Simulation summary

[DFT-r2SCAN] LiZnBO3 (space group No. 2), Ge-on-B substitution (site 2 of 2), 1 in every 8 substituted: lattice constant a = 5.034 Å, unit-cell edge length b = 6.212 Å, cell length c = 8.162 Å, avg. dopant–NN distance (3 neighbors) = 1.763 Å, per-atom volume change ΔV/V0 = 4.312 %
[PBEsol+DMFT] MgZrNi2Bi2 (space group No. 122): largest long-lived d-shell local moment in the paramagnetic state = 0.015 Bohr magnetons
[DFT-PBEsol] RuRhCoAl3 (space group No. 156): C33 = 388.5 GPa, C44 = 119.7 GPa, Voigt-Reuss-Hill Poisson ratio ν_VRH = 0.251, vL (polycrystal) = 7.031 km/s, polycrystalline transverse sound velocity = 4.054 km/s, θD from elastic constants = 576.7 K
[HSE12s] Cu2MoSe4 (space group No. 121), two-dimensional structure, 4L: calculated min. direct gap = 1.916 eV
[DFT-PBEsol] Nb3C2 (space group No. 167), (0001)-oriented surface, 12.5 Å slab: surface energy per unit area = 3.51 J/m2
[DFT-HSE06] celestine (SrSO4) (space group Pnma), (001) surface, 3.4 Å film: calculated min. direct gap = 6.017 eV
[r2SCAN+SOC] Sr3ZnN (space group No. 221): density of states within about 0.4 eV of the Fermi energy = 0.707 states/eV per atom
[rVV10] ordered Hf0.75Zr0.25SSe (space group No. 10), Sb-on-Se substitution (next to 3 Hf), 1 in every 8 substituted: calculated E_gap (HOMO-LUMO) = 0.000 eV
[DFT (LDA)] La8Rh5Ag (space group No. 82): density of states within about 0.4 eV of the Fermi energy = 0.650 states/eV per atom
[LMBJ] ordered Sr0.5Ca0.5S (space group No. 141): hole effective mass (harmonic mean over directions) = 0.667 m₀
[DFT-HSE06] HfTi2O (space group Cmmm), (100) surface, 6.9 Å film: workfunction = 4.02 eV
[DFT-PBEsol] Li4Mg4BiAs3 (space group No. 215): formation energy from the elements = -0.64 eV/atom
[optPBE-vdW] Ti2GaC MAX phase (space group P63/mmc), W substituting for Ga, 1 in 8 (remark: doubtful: it includes the strain energy of another functional's geometry): ΔE_sub = 2.78 eV
[DFT-PBEsol] CaMgYZn (space group No. 99), (110)-oriented surface, 12.6 Å slab: density of states within about 0.2 eV of the Fermi energy = 0.992 states/eV per atom
[r2SCAN+rVV10] KFeO2 (space group I-42d), Co substituting for Fe, 1 in 8: net spin magnetic moment per cell = 1 Bohr magnetons, maximum spin magnetic moment on a single atom = 3.650 Bohr magnetons
[DFT-r2SCAN] Cs2KInF4 (space group Cm): formation energy from the elements = -2.63 eV/atom
[MACE-MPA-0 (machine-learned potential)] B2 CoGa (space group No. 221), Ta-on-Ga substitution, 1 in every 16 substituted: ΔE_sub = -0.11 eV
[WC] Ni3Au2Zn3 (space group No. 115), Li-on-Au substitution (next to 4 Ni and 8 Zn), with 25% lithium (remark: doubtful: the k-mesh, or the interpolation on it, may be too coarse): density of states within about 0.4 eV of the Fermi energy = 0.542 states/eV per atom
[DFT-r2SCAN] RuRhGa2 (space group No. 123), neutral Rh-site vacancy, 32-atom supercell: average outward displacement of the defect's nearest neighbors = -0.053 Å, largest displacement of a host atom = 0.053 Å
[DFT-r2SCAN] Ni6Co8AlRu (space group No. 139): density of states within about 0.4 eV of the Fermi energy = 0.936 states/eV per atom, spin polarization around the Fermi energy = -62.72 %, maximum spin magnetic moment on a single atom = 1.892 Bohr magnetons
[r2SCAN+SOC] Nb5TiC6 (space group C2/m), neutral Nb vacancy (site 3 of 3), 36-atom cell, from the pure elements (remark: doubtful: it includes the strain energy of another functional's geometry): ΔEf = 5.01 eV
[DFT-PBEsol] Mg2Ti4CN (space group No. 164), B-on-C substitution, 1 in every 4 substituted: density of states within about 0.4 eV of the Fermi energy = 0.738 states/eV per atom
[DFT-PBEsol] CaGa2As2 (space group No. 194), In-on-Ga substitution, 1 in every 28 substituted: calculated E_gap (HOMO-LUMO) = 0.000 eV
[DFT (LDA)] PtAu (space group No. 65), (100)-oriented surface, 5.6 Å slab: workfunction = 5.32 eV
[DFT-PBEsol] Y5RuIr4 (space group No. 123), (101)-oriented surface, 13.3 Å slab: calculated band gap Eg = 0.00 eV
[PET-OMat-S (machine-learned potential)] MgCdZnO3 (space group C2/m), Ag substituting for Mg, 1 in 6: ΔE_sub = 5.46 eV
[DFT-r2SCAN] Ca2ScPt7P3 (space group No. 119), neutral Pt-site vacancy (site 1 of 4), 26-atom supercell: average outward displacement of the defect's nearest neighbors = -0.003 Å, largest displacement of a host atom = 0.059 Å
[DFT-HSE06] Ta3Mo (space group No. 129), (001)-oriented surface, 13.0 Å slab: calculated band gap Eg = 0.00 eV
[DFT-HSE06] Rb3Lu2ScPo6 (space group C2/m): average nearest-neighbor distance around Sc (CN = 6) = 3.062 Å, average nearest-neighbor distance around Lu (CN = 6) = 3.141 Å
[SevenNet-0 (machine-learned potential)] RhAgTe4 (space group P2/m): lowest optical phonon frequency at Γ (imaginary shown as negative) = 28.89 cm-1
[MACE-MPA-0 (machine-learned potential)] Ni3Pd3InSn (space group Pm): G_VRH = 45.20 GPa, polycrystalline Young's modulus (Hill) = 122.1 GPa, highest Γ-point phonon frequency of the simulation cell = 210.9 cm-1, E_mix (ref. Ni6InSn and Pd6InSn, both P-6m2) = 33.58 meV per atom, Voigt-Reuss-Hill Poisson ratio ν_VRH = 0.351, vL (polycrystal) = 4.394 km/s
[r2SCAN-L] Zr2TiCu (space group No. 123): density of states within about 0.2 eV of the Fermi energy = 0.795 states/eV per atom, avg. Fermi velocity vF = 2.720 10⁵ m/s